Calculated properties

Al₃B₅N₈ [Pmm2, No. 25] by DFT (PBE) → theoretical energy gap 2.7 eV
GaBNAs [P-6m2, No. 187] by r²SCAN+D4 → theoretical energy gap 0.8 eV
MgCdTe2 [P3m1] by DFT (PBE) → theoretical energy gap 1.5 eV
SnSi6C7 [R3m], +1% biaxial strain in the (11-20) plane by r2SCAN meta-GGA → theoretical energy gap 0.9 eV
ordered AlTe₀.₅Se₀.₅ [P6₃mc, No. 186] by GW (G₀W₀@PBE) → theoretical energy gap 1.7 eV
Ba2TiTaO6 [P4/mmm] by rev-vdW-DF2 → theoretical energy gap 0.0 eV
Ta₂NbMoP₄ [P3m1, No. 156], +4.5% (0001) biaxial strain by AM05 → theoretical energy gap 0.0 eV
Tl₃AsSe₃ [R3m, No. 160], same cell size and shape as Tl₃AsS₃ by HSE06 hybrid DFT → theoretical energy gap 0.9 eV; vs experiment: unstrained Tl3AsSe3 (R3m): band gap 1.3 eV
ordered Cs₀.₅Rb₀.₅AlBr₀.₅Cl₂.₅ [Imm2, No. 44] by r2SCAN meta-GGA → theoretical energy gap 1.9 eV
TaMoN [P3m1] by DFT-LDA → theoretical energy gap 0.0 eV
AuCuO4F2, sheet by HSE06 hybrid DFT → theoretical energy gap 2.1 eV
SnWSe4 [P-3m1] by rev-vdW-DF2 → theoretical energy gap 0.0 eV
ordered CoGe₀.₂₅Si₀.₇₅ [R3, No. 146], -1% (0001) biaxial strain by mBJ → theoretical energy gap 0.0 eV
Mg2GeSiO6 [R3] by HSE06 hybrid DFT → theoretical energy gap 6.3 eV
zinc-blende GaP [F-43m, No. 216] by HSE06@PBE → theoretical energy gap 2.3 eV; vs experiment: band gap 2.26 eV (zinc blende, indirect)
GaTe, two-dimensional (2D) nanosheet, +1% in-plane uniaxial strain perpendicular to the shortest lattice vector by PBE+D3(BJ) → theoretical energy gap 1.5 eV